First-principles data

- Ta2GaC MAX phase (space group P63/mmc): r2SCAN density of states within about 0.4 eV of the Fermi level 0.330 states/eV per atom
- MgLa2CBi (space group P4/mmm, tetragonal), substitutional indium on the magnesium site, 1 out of 6: HSEsol density of states within about 0.4 eV of the Fermi level 0.335 states/eV per atom
- Ta3WCu4Al4 (space group Cm, monoclinic), neutral copper antisite on the aluminum site (next to 2 Al, 4 Cu and 6 Ta), 36-atom simulation cell: PBEsol (remark: doubtful: the average over energy may be far from the value at the Fermi level itself, and can even change the other way) density of states within about 0.4 eV of the Fermi level 0.547 states/eV per atom
- Zr4Zn6Al3Sn3 (space group Fmmm, orthorhombic): LDA density of states within about 0.4 eV of the Fermi level 0.308 states/eV per atom
- PdCu5Zn6 (space group Cmmm, orthorhombic): PBEsol density of states within about 0.4 eV of the Fermi level 0.277 states/eV per atom
- Rh3S8 (space group R-3, rhombohedral), substitutional phosphorus on the sulfur site (4-fold site), 1 out of 24: LDA density of states within about 0.4 eV of the Fermi level 0.310 states/eV per atom
- PdNiIn2Bi (space group P3m1), neutral In-on-Pd antisite, 30-atom cell: HSE06 density of states within about 0.4 eV of the Fermi level 0.355 states/eV per atom
- IrSn (space group P-3m1, trigonal), substitutional beryllium on the tin site, 1 out of 18: BLYP density of states within about 0.4 eV of the Fermi level 0.401 states/eV per atom
- CuAgO2 (space group I4122): LDA density of states within about 0.4 eV of the Fermi level 0.512 states/eV per atom, shear modulus (Hill average) 11.50 GPa, Young's modulus (Hill average) 33.68 GPa, Poisson's ratio (Hill average) 0.465
- Rh7Al (space group Fm-3m, cubic), substitutional gold on the rhodium site (next to 2 Al and 10 Rh), 1 out of 28: LDA density of states within about 0.4 eV of the Fermi level 1.030 states/eV per atom
- Cu3Au-type Pt3Sn, substitutional palladium on the tin site, 1 out of 8: PBEsol density of states within about 0.4 eV of the Fermi level 0.615 states/eV per atom
- barium iridium trioxide (space group C2/c, monoclinic), substitutional lutetium on the barium site (10-fold site), 1 out of 6: PBEsol density of states within about 0.4 eV of the Fermi level 0.566 states/eV per atom
- B27 titanium monosilicide, substitutional silver on the titanium site, 1 out of 16: TM density of states within about 0.4 eV of the Fermi level 0.459 states/eV per atom
- Ca2IrAgC (space group P4/mmm, tetragonal): vdW-DF2 density of states within about 0.4 eV of the Fermi level 0.359 states/eV per atom
- In3AlN2P2 (space group P3m1, trigonal), neutral phosphorus vacancy (next to 3 Al and 1 In), 32-atom simulation cell: PBEsol density of states within about 0.4 eV of the Fermi level 0.158 states/eV per atom
- monoclinic niobium(IV) telluride, substitutional sodium on the niobium site (site 2 of 2), 1 out of 9: optB88-vdW density of states within about 0.4 eV of the Fermi level 0.512 states/eV per atom